Calculated properties

MACE-MPA-0 (machine-learned potential) gives ThCr2Si2-type SrCo$_2$Si$_2$ (+1% biaxial strain in the (001) plane) a volume of 17 Å³/atom.
r²SCAN predicts that LaCr$_2$SiGeC (P4mm, tetragonal) has a density of states within about 0.4 eV of the Fermi level of 0.471 states/eV per atom, a spin polarisation near the Fermi level of 9.28 % and a largest spin moment on one atom of 1.795 μB.
GGA-PBEsol predicts that the tantalum gallium zinc carbide Ta$_4$GaZnC$_2$ (P$\bar{6}$m2, hexagonal) (remark: without LO-TO splitting) has a top optical phonon of 698 cm-1.
GGA-PBEsol gives the rubidium potassium palladium bromide RbKPdBr$_4$ (Pmmm, orthorhombic) (at 6 GPa) a computed smallest direct gap of 0.821 eV.
r²SCAN gives ordered Cs$_{0.75}$Rb$_{0.25}$Sr$_{0.5}$Ca$_{0.5}$As (Fmm2, orthorhombic) a mean electronic relative permittivity of 5.415 and a long-wavelength refractive index (mean over directions) of 2.327.
GGA-PBEsol predicts that the copper silver gallium bromide CuAgGa$_2$Br$_8$ (C2, monoclinic) (remark: without LO-TO splitting) has a top optical phonon of 272 cm-1.
HSE06 predicts that Fe$_6$BGe$_2$ (P$\bar{6}$2m, hexagonal) (remark: doubtful: the cells may be in different spin or electronic states, so their differences needn't come from the stated change) has a density of states within about 0.4 eV of the Fermi level of 0.365 states/eV per atom, a spin polarisation near the Fermi level of -24.57 % and a largest spin moment on one atom of 3.047 μB.
r²SCAN gives MgCuIn intermetallic (F$\bar{4}$3m, cubic) an energy of formation of -0.1 eV/atom.